Computed values

r²SCAN run on anatase (TiO2) finished: electron DOS mass = 0.94 m_0, electron effective mass in the lightest direction = 0.46 m_0, heaviest principal electron mass = 4.28 m_0, interband spacing to the next-higher band at the electron band edge = 0.71 eV, m*_DOS,h = 4.22 m_0, smallest principal effective mass of holes = 1.23 m_0; vs expt.: electron mass 1 m_e (anatase, approximate), hole mass 0.8 m_e (anatase, 298 K)
GGA-PBEsol run on Ba2InNbO6 [Fm-3m] finished: high-frequency dielectric constant ε∞ = 4.96, minimum optical phonon frequency at q = 0 = -37 cm⁻¹, maximum zone-center phonon frequency with LO-TO splitting = 793 cm⁻¹
r²SCAN run on cubic LiPtH3 [Pm-3m] finished: ρ(300 K) = 3.7 micro-ohm cm
HSE06 with spin-orbit coupling run on hexagonal TlScTe2 [P63/mmc] finished: theoretical band gap = 0.20 eV